gaseous V(SiMe3)Cl3, name: trichloro(trimethylsilyl)vanadium
functional: ωB97X-D3(BJ)
q_Hirshfeld(V): 0.26 e
Hirshfeld charge on the trimethylsilyl ligand: 0.13 e
minimum Hirshfeld charge on a single Cl atom: -0.14 e
highest Hirshfeld charge on any Cl atom: -0.10 e
Hirshfeld spin density on V: 1.02
Hirshfeld spin population on the trimethylsilyl ligand: -0.07